Relaxed structures from a DFT study of the gas-phase ligand exchange Ti(CH3)2F2 + Al(CH3)3 → Ti(CH3)3F + Al(CH3)2F

They can include metastable forms and fragments. Learned potentials proposed many of the starting structures.

A free molecule (2 C, 2 F, 6 H and 1 Ti atoms, singlet), relaxed in ωB97X-D3(BJ):
11
pbc="F F F"
Ti 0.777 0.375 -0.059
C -1.016 1.1 -0.719
H -1.449 0.403 -1.456
H -1.708 1.213 0.132
H -0.867 2.083 -1.197
C 0.323 -1.435 0.772
H -0.389 -1.294 1.603
H -0.128 -2.093 0.009
H 1.241 -1.908 1.16
F 1.387 1.439 1.206
F 1.827 0.116 -1.45

A free molecule (3 C, 1 F, 9 H and 1 Ti atoms, singlet), relaxed in ωB97X-D3(BJ):
14
pbc="F F F"
Ti 0.318 -0.523 0.045
C 1.49 1.111 0.459
H 1.895 1.046 1.484
H 2.333 1.17 -0.251
H 0.884 2.03 0.372
C -1.265 -0.486 1.352
H -1.806 0.471 1.245
H -0.909 -0.58 2.393
H -1.961 -1.315 1.139
C -0.446 -0.262 -1.843
H 0.369 -0.23 -2.587
H -1.006 0.688 -1.884
H -1.128 -1.091 -2.101
F 1.234 -2.029 0.174

The products' complex (1 Al, 5 C, 2 F, 15 H and 1 Ti atoms, singlet), relaxed in ωB97X-D3(BJ):
24
pbc="F F F"
Ti -0.817 0.586 -0.423
C -2.635 0.161 0.43
H -2.631 0.627 1.432
H -3.472 0.56 -0.163
H -2.755 -0.929 0.549
C -1.418 -0.068 -2.273
H -2.375 0.388 -2.574
H -1.519 -1.167 -2.279
H -0.627 0.217 -2.989
F 0.979 -0.284 -0.846
F 0.009 -0.063 1.328
Al 1.545 -0.843 0.778
C 1.363 -2.775 0.892
H 1.433 -3.132 1.934
H 0.393 -3.12 0.495
H 2.151 -3.295 0.322
C 3.068 0.223 1.348
H 3.271 0.101 2.426
H 2.909 1.3 1.166
H 3.99 -0.065 0.814
C -0.724 2.617 -0.57
H 0.072 2.907 -1.277
H -0.517 3.06 0.419
H -1.693 2.995 -0.941

The products' complex (1 Al, 5 C, 2 F, 15 H and 1 Ti atoms, singlet), relaxed in ωB97X-D3(BJ):
24
pbc="F F F"
Ti -0.988 -0.626 -0.921
C -1.755 0.875 -2.072
H -2.133 0.5 -3.034
H -2.559 1.375 -1.505
H -0.941 1.602 -2.241
C -2.401 -1.52 0.251
H -3.101 -0.754 0.621
H -2.937 -2.312 -0.292
H -1.865 -1.955 1.114
F -0.765 0.731 0.545
F -0.887 -1.878 -2.175
Al 0.996 0.545 0.839
C 1.261 -0.946 -0.623
H 1.41 -0.768 -1.702
H 2.276 -0.813 -0.2
H 1.069 -2.024 -0.485
C 1.901 2.153 0.205
H 1.661 3.028 0.832
H 1.616 2.41 -0.83
H 3 2.042 0.22
C 1.246 -0.286 2.586
H 0.645 -1.205 2.698
H 2.299 -0.565 2.765
H 0.953 0.392 3.405
